Calculated properties

crystal, case, functional, remark, result
"1.0×10²¹ cm⁻³ Bi-doped SiC (polytype 4H, P63mc, C-site dopant fraction 2.08%)", "r2SCAN cell dimensions of the dopant-free crystal, periodic neutral dopants, h site 4-fold coordinated by Si, local point group 3m, spin-orbit effects excluded", HSE06 on r2SCAN geometries, "not checked against measurements; another form is close in energy, and other methods may prefer it; the conduction band edge is ill-defined", shift on doping of the lowest level into which the conduction band edge splits -0.668 eV; spectral weight of the lowest level into which the conduction band edge splits 18 %; shift on doping of the second-lowest level into which the conduction band edge splits -0.142 eV; spectral weight of the second-lowest level into which the conduction band edge splits 13 %; shift on doping of the third-lowest level into which the conduction band edge splits 0.033 eV; spectral weight of the third-lowest level into which the conduction band edge splits 65 %
"O-doped GaN (P63mc, 6.25% of N sites substituted, 2.7×10²¹ cm⁻³)", "neutral dopants on a regular lattice, r2SCAN cell of the dopant-free crystal, SOC off", r2SCAN, not checked against measurements, shift on doping of the lowest level into which the conduction band edge splits -0.423 eV; spectral weight of the lowest level into which the conduction band edge splits 91 %; shift on doping of the second-lowest level into which the conduction band edge splits 1.423 eV; spectral weight of the second-lowest level into which the conduction band edge splits 8 %
Ge (Fd-3m) with In on 0.463% of the Ge sites (2.0×10²⁰ cm⁻³), "periodic array of neutral dopants, at the undoped r2SCAN lattice, no spin-orbit coupling, conduction band edge taken at L", r2SCAN, not checked against measurements, shift on doping of the lowest level into which the conduction band edge splits 0.011 eV; spectral weight of the lowest level into which the conduction band edge splits 75 %; shift on doping of the second-lowest level into which the conduction band edge splits 0.055 eV; spectral weight of the second-lowest level into which the conduction band edge splits 24 %
Ge (Fd-3m) with C on 1.56% of the Ge sites (6.8×10²⁰ cm⁻³), "periodic array of neutral dopants, at the undoped r2SCAN lattice, no spin-orbit coupling, conduction band edge taken at L", HSE06 on r2SCAN geometries, not checked against measurements, shift on doping of the lowest level into which the conduction band edge splits -0.557 eV; spectral weight of the lowest level into which the conduction band edge splits 11 %; shift on doping of the second-lowest level into which the conduction band edge splits -0.034 eV; spectral weight of the second-lowest level into which the conduction band edge splits 71 %; shift on doping of the third-lowest level into which the conduction band edge splits 0.024 eV; spectral weight of the third-lowest level into which the conduction band edge splits 12 %
tantalum-doped 2H-MoSe2 (P63/mmc) at a doping concentration of 2.0×10²¹ cm⁻³ (12.5% of Mo sites), "layered crystal in bulk form, neutral dopant superlattice, r2SCAN+rVV10 cell parameters of the undoped host, SOC excluded", TASK on r2SCAN+rVV10 geometries, not checked against measurements, shift on doping of the lowest level into which the conduction band edge splits (minority spin) 0.077 eV; spectral weight of the lowest level into which the conduction band edge splits (minority spin) 75 %; shift on doping of the second-lowest level into which the conduction band edge splits (minority spin) 0.199 eV; spectral weight of the second-lowest level into which the conduction band edge splits (minority spin) 14 %
"1.0×10²¹ cm⁻³ N-doped SiC (polytype 4H, P63mc, Si-site dopant fraction 2.08%)", "r2SCAN cell dimensions of the dopant-free crystal, periodic neutral dopants, h site 4-fold coordinated by C, local point group 3m, spin-orbit effects excluded", LAK on r2SCAN geometries, "not checked against measurements; another form is close in energy, and other methods may prefer it", shift on doping of the lowest level into which the conduction band edge splits (majority spin) -0.133 eV; spectral weight of the lowest level into which the conduction band edge splits (majority spin) 20 %; shift on doping of the second-lowest level into which the conduction band edge splits (majority spin) 0.082 eV; spectral weight of the second-lowest level into which the conduction band edge splits (majority spin) 65 %; shift on doping of the third-lowest level into which the conduction band edge splits (majority spin) 0.127 eV; spectral weight of the third-lowest level into which the conduction band edge splits (majority spin) 10 %
"Si3Ge:N (P-4m2, 12.5% of Ge sites, [N] = 1.5×10²¹ cm⁻³)", "ordered alloy, periodic array of neutral dopants, at the undoped r2SCAN lattice, site symmetry m, no spin-orbit coupling", LAK on r2SCAN geometries, "not checked against measurements; another form is close in energy, and other methods may prefer it", shift on doping of the lowest level into which the conduction band edge splits (majority spin) -1.392 eV; spectral weight of the lowest level into which the conduction band edge splits (majority spin) 14 %; shift on doping of the second-lowest level into which the conduction band edge splits (majority spin) -0.800 eV; spectral weight of the second-lowest level into which the conduction band edge splits (majority spin) 7 %; shift on doping of the third-lowest level into which the conduction band edge splits (majority spin) 0.087 eV; spectral weight of the third-lowest level into which the conduction band edge splits (majority spin) 51 %
thallium-doped germanium (Fd-3m) with a substitutional dopant concentration of 3.4×10²⁰ cm⁻³ (0.781 at.%), "neutral dopants arranged periodically, fixed undoped r2SCAN cell, without spin-orbit interaction, E_c evaluated at L", TASK on r2SCAN geometries, not checked against measurements, shift on doping of the lowest level into which the conduction band edge splits 0.016 eV; spectral weight of the lowest level into which the conduction band edge splits 74 %; shift on doping of the second-lowest level into which the conduction band edge splits 0.067 eV; spectral weight of the second-lowest level into which the conduction band edge splits 21 %
arsenic-doped germanium (Fd-3m) with a substitutional dopant concentration of 6.8×10²⁰ cm⁻³ (1.56 at.%), "neutral dopants arranged periodically, fixed undoped r2SCAN cell, without spin-orbit interaction, E_c evaluated at L", LAK on r2SCAN geometries, not checked against measurements, shift on doping of the lowest level into which the conduction band edge splits -0.340 eV; spectral weight of the lowest level into which the conduction band edge splits 16 %; shift on doping of the second-lowest level into which the conduction band edge splits -0.037 eV; spectral weight of the second-lowest level into which the conduction band edge splits 81 %
"3C-SiC:Sn (F-43m, [Sn] = 1.5×10²¹ cm⁻³, 3.12% of C sites)", "neutral dopants on a regular lattice, r2SCAN cell of the dopant-free crystal, SOC off", TASK on r2SCAN geometries, not checked against measurements, shift on doping of the lowest level into which the conduction band edge splits -0.370 eV; spectral weight of the lowest level into which the conduction band edge splits 31 %; shift on doping of the second-lowest level into which the conduction band edge splits 0.127 eV; spectral weight of the second-lowest level into which the conduction band edge splits 65 %
nitrogen-doped 2H-MoSe2 (P63/mmc) at a doping concentration of 2.0×10²¹ cm⁻³ (6.25% of Se sites), "layered crystal in bulk form, neutral dopant superlattice, r2SCAN+rVV10 cell parameters of the undoped host, SOC excluded", LAK on r2SCAN+rVV10 geometries, not checked against measurements; its carriers are neither clearly free nor bound, shift on doping of the lowest level into which the conduction band edge splits 0.087 eV; spectral weight of the lowest level into which the conduction band edge splits 46 %; shift on doping of the second-lowest level into which the conduction band edge splits 0.217 eV; spectral weight of the second-lowest level into which the conduction band edge splits 17 %; shift on doping of the third-lowest level into which the conduction band edge splits 0.340 eV; spectral weight of the third-lowest level into which the conduction band edge splits 14 %
R3m-phase InGaZnO4 doped on the Ga site at Sb/(Sb + Ga) = 11.1 at.% (1.4×10²¹ Sb atoms/cm³), "crystalline, Ga and Zn in distinct layers, ordered neutral dopants, lattice constants fixed at pristine r2SCAN values, SOC neglected", LAK on r2SCAN geometries, not checked against measurements; the conduction band edge is ill-defined, shift on doping of the lowest level into which the conduction band edge splits -0.764 eV; spectral weight of the lowest level into which the conduction band edge splits 66 %; shift on doping of the second-lowest level into which the conduction band edge splits 0.926 eV; spectral weight of the second-lowest level into which the conduction band edge splits 33 %
InGaZnO4 (R3m) with W on 6.25% of the In sites (7.7×10²⁰ cm⁻³), "crystal with Ga and Zn in separate layers, periodic array of neutral dopants, at the undoped r2SCAN lattice, site symmetry 3m, no spin-orbit coupling", LAK on r2SCAN geometries, not checked against measurements; its carriers are neither clearly free nor bound, shift on doping of the lowest level into which the conduction band edge splits (majority spin) -0.018 eV; spectral weight of the lowest level into which the conduction band edge splits (majority spin) 88 %; shift on doping of the second-lowest level into which the conduction band edge splits (majority spin) 0.377 eV; spectral weight of the second-lowest level into which the conduction band edge splits (majority spin) 11 %
"3.0×10²¹ cm⁻³ Ga-doped SiC (polytype 4H, P63mc, Si-site dopant fraction 6.25%)", "r2SCAN cell dimensions of the dopant-free crystal, periodic neutral dopants, h site 4-fold coordinated by C, local point group 3m, spin-orbit effects excluded", TASK on r2SCAN geometries, "not checked against measurements; another form is close in energy, and other methods may prefer it; its carriers are neither clearly free nor bound", shift on doping of the lowest level into which the conduction band edge splits 0.061 eV; spectral weight of the lowest level into which the conduction band edge splits 26 %; shift on doping of the second-lowest level into which the conduction band edge splits 0.151 eV; spectral weight of the second-lowest level into which the conduction band edge splits 47 %; shift on doping of the third-lowest level into which the conduction band edge splits 0.474 eV; spectral weight of the third-lowest level into which the conduction band edge splits 17 %
"Si3Ge:Al (P-4m2, 12.5% of Ge sites, [Al] = 1.5×10²¹ cm⁻³)", "chemically ordered alloy, periodic neutral impurities, r2SCAN lattice of the undoped host, spin-orbit coupling neglected", HSE06 on r2SCAN geometries, not checked against measurements, shift on doping of the lowest level into which the conduction band edge splits 0.105 eV; spectral weight of the lowest level into which the conduction band edge splits 89 %; shift on doping of the second-lowest level into which the conduction band edge splits 0.404 eV; spectral weight of the second-lowest level into which the conduction band edge splits 8 %
indium-doped germanium (Fd-3m) with a substitutional dopant concentration of 3.4×10²⁰ cm⁻³ (0.781 at.%), "neutral dopants arranged periodically, fixed undoped r2SCAN cell, without spin-orbit interaction, E_c evaluated at L", LAK on r2SCAN geometries, not checked against measurements, shift on doping of the lowest level into which the conduction band edge splits 0.016 eV; spectral weight of the lowest level into which the conduction band edge splits 85 %; shift on doping of the second-lowest level into which the conduction band edge splits 0.105 eV; spectral weight of the second-lowest level into which the conduction band edge splits 12 %